| Formula | Symmetry | Functional | Energy of mixing from HgZnO2 and HgSrO2 in the R-3m structure [meV/atom] |
|---|---|---|---|
| Hg2SrZnO4 | P2/m | GGA-PBEsol | 73.68 |